Simulation summary

formula & symmetry & system & theory & conduction-band effective mass [m_e] \\
\hline
MgO$_{8}$Sc$_{4}$Zn & F$\bar{4}$3m & under uniaxial strain of +1.2% in the [001] direction & rev-vdW-DF2 & 0.55 \\